{"formula": "NaSbO3/SrTiO3 on SrTiO3(001)", "xc": "a dielectric-dependent hybrid+SOC", "valence band offset of the first layer with respect to the second layer [eV]": -1.08, "calculated band gap of the first layer [eV]": 3.31, "calculated band gap of the second layer [eV]": 3.45}
{"formula": "CaF2(110) (Fm-3m)/Rb2PtC2(10-10) (P-3m1) heterointerface", "xc": "r2SCAN+rVV10 with HSE06 band edges", "valence band offset of the film with respect to the substrate [eV]": -5.22, "conduction band offset of the film with respect to the substrate [eV]": 2.79}